First-principles data

Ba4Zr3TiO12 (P4/mmm) by DFT (r2SCAN) → B0 166 GPa
PbV₄O₉ (P4/n) by r2SCAN+U → B0 50 GPa
DyCu₄In₃O₈ (R3̄m) by r2SCAN+U → B0 134 GPa
RaTiSe₃ (P2₁), spin-unpolarized by r2SCAN+rVV10 → B0 43 GPa
NaCuIn₂Te₄ (I4̄) by DFT (r2SCAN) → B0 36 GPa
AlWO₄ (Immm) by DFT (r2SCAN) → B0 258 GPa
LiVMoO₆ (R3) by r2SCAN+rVV10 → B0 85 GPa
BaCdGeS₄ (Fdd2) by r2SCAN+rVV10 → B0 38 GPa